Simulation summary

[a mean-field microkinetic model on RPBE//rev-vdW-DF2 (worse than guessing on published processes)] thermal ALD of molybdenum on Mo(110) with Mo(CO)6 as the precursor, followed by NH3 and then H2, doses: 10 Pa for 2 s then 100 Pa for 10 s then 100 Pa for 10 s, with 5 s purges (remark: this model missed its lab check; the model has no sink for the precursor's carbon, so any that stays limits growth; saturation is unsure, as dense layers rebuild the surface; unlimited, CVD-like growth from an endless supply of gas, with solid Mo2C favoured): net Mo growth per cycle at 400 °C = 2400 atoms/nm²